| compound | symmetry | case | functional | remark | formation enthalpy [eV] |
|---|---|---|---|---|---|
| MgCdZn2O4 | #25 | neutral vacant zinc site, 32-atom cell, from the pure elements | DFT-LDA | doubtful: it includes the strain energy of another functional's geometry | 6.1 |
| RuNiCu | P3m1 | neutral Ni-on-Cu antisite, 27-atom cell, from the pure elements | r2SCAN meta-GGA | - | 0.0 |
| Fe5GaAl2 | I4/mmm | neutral Fe vacancy (next to 8 Fe), 32-atom cell, from the pure elements | DFT (PBEsol) | - | 2.2 |
| Rb2K2OBr2 | #139 | neutral potassium-on-rubidium antisite defect, 35-atom cell, from the pure elements | HSE06 hybrid DFT | doubtful: it includes the strain energy of another functional's geometry | 0.0 |
| Hf4ZrS6Se4 | #156 | neutral selenium-on-sulfur antisite defect (site 1 of 6), 45-atom cell, from the pure elements | r²SCAN+D3(BJ)-ATM | - | 0.5 |
| NbRh2Cu | #123 | neutral boron interstitial, 32-atom cell, from the pure elements | PET-OMat-S (machine-learned potential) | - | 0.7 |
| Zr2TiAl3 | #194 | neutral aluminum-on-titanium antisite defect, 36-atom cell, from the pure elements | BEEF-vdW | doubtful: it includes the strain energy of another functional's geometry | -1.0 |
| BaAu4In6 | P-6m2 | neutral Au vacancy (8-fold site), 33-atom cell, from the pure elements | HSE06 hybrid DFT | doubtful: it includes the strain energy of another functional's geometry | 0.9 |